Calculations on orthorhombic YVCoAu (Amm2, #38) with DFT (PBE) yield a maximum distance from V to its first-shell neighbors of 2.249 Å.
Calculations on orthorhombic WVSi2 (Pmm2, #25) ((010) in-plane biaxial strain of +1.2%) with DFT (PBE) yield a maximum distance from V to its first-shell neighbors of 2.505 Å and a strain perpendicular to the (010) plane of -1.303 %.
With DFT (PBE), we obtain for VWN2 (Imm2) (+2.4% uniaxial strain along [001]) a maximum distance from V to its first-shell neighbors of 2.147 Å and an average lateral strain of -0.441 %.
Calculations on monoclinic V3Se4 (C2/m, #12) ((001) in-plane biaxial strain of -1%) with DFT (PBEsol) yield a maximum distance from V to its first-shell neighbors of 2.794 Å and a strain perpendicular to the (001) plane of 0.512 %.
With DFT (PBE), we obtain for monoclinic WVO4 (P2/m, #10) ([001] axis strained uniaxially by +1.5%) a maximum distance from V to its first-shell neighbors of 2.009 Å and an average lateral strain of -0.551 %.
Calculations on VWO5 (Pmm2) (+4.5% biaxial strain in the (001) plane) with DFT (PBE) yield a maximum distance from V to its first-shell neighbors of 1.815 Å and a strain perpendicular to the (001) plane of -1.063 %.
With DFT-LDA, we obtain for monoclinic Ta3VO10 (Pm, #6) (under an applied pressure of 3 GPa) a maximum distance from V to its first-shell neighbors of 1.902 Å and a relative change in volume ΔV/V0 of -2.796 %.
With DFT (PBE), we obtain for VNbO4 (Pmma) (+3% uniaxial strain along [010]) a maximum distance from V to its first-shell neighbors of 2.081 Å and an average lateral strain of -1.047 %.
With DFT (PBEsol), we obtain for orthorhombic NaV2O5 (Pmmn, #59) a maximum distance from V to its first-shell neighbors of 1.974 Å.
Calculations on CrB-type VB (Cmcm, #63) with DFT (PBE) yield a maximum distance from V to its first-shell neighbors of 2.333 Å.
With DFT (PBE), we obtain for orthorhombic TaVN2 (Imm2, #44) a maximum distance from V to its first-shell neighbors of 2.217 Å.
Calculations on orthorhombic NbWV2O8 (Cmm2, #35) with DFT (PBEsol) yield a maximum distance from V to its first-shell neighbors of 2.116 Å.